## B1 AlN, N-site C (C_N), site fraction 1/27
PBE results
unit-cell parameter a: 4.085 Å
average distance from the impurity site to the 6 nearest atoms: 2.041 Å
volume change per atom: 0.628 %

## FeNiAs4 [R-3m]
PBEsol results
unit-cell parameter a: 4.089 Å
length of lattice vector c: 19.41 Å